Calculated properties

polar o-phase (Pca21) HfO₂ (111) film with 5 layers of metal ions and vacuum on both sides, polar axis c, with 1 HCl taken up on each face per 45 Å² cell / r2SCAN+rVV10 (remark: not checked against measurements) / interplanar spacing of cation planes 1 and 2, indexed from the surface the polarization points toward: 2.958 Å / interplanar spacing of cation planes 2 and 3, indexed from the surface the polarization points toward: 2.959 Å / interplanar spacing of cation planes 3 and 4, indexed from the surface the polarization points toward: 2.970 Å / interplanar spacing of cation planes 4 and 5, indexed from the surface the polarization points toward: 2.951 Å
a free-standing (001) film of 4 cation layers cut from polar orthorhombic (Pca21) Hf0.5Zr0.5O2, polar axis c, Hf and Zr in alternate planes, with 1 × (F⁻ added on the positive face and O replaced by F on the negative face) per 26 Å² cell / r2SCAN+rVV10 (remark: not checked against measurements) / interplanar spacing of cation planes 1 and 2, indexed from the surface the polarization points toward: 2.386 Å / interplanar spacing of cation planes 2 and 3, indexed from the surface the polarization points toward: 2.529 Å / interplanar spacing of cation planes 3 and 4, indexed from the surface the polarization points toward: 2.491 Å
a free-standing (001) film of 6 cation layers cut from monoclinic (P21/c) ZrO2, with 2 × (O replaced by NH) on each face per 27 Å² cell / r2SCAN+rVV10 (remark: not checked against measurements) / interlayer spacing between cation layers 1 and 2 (numbered from the surface, averaged over both faces): 2.551 Å / interlayer spacing between cation layers 2 and 3 (numbered from the surface, averaged over both faces): 2.641 Å / interlayer spacing between cation layers 3 and 4 (numbered from the surface, averaged over both faces): 2.644 Å